First-principles data

1. Sr$_2$CuO$_4$ (I4/mmm), (001) facet, 6.0-Å-thick slab: MACE-MPA-0 (machine-learned potential) surface energy σ 0.52 J/m2
2. Ga6Se3TeS2, sheet: hybrid DFT (HSE06) calculated band gap 3.08 eV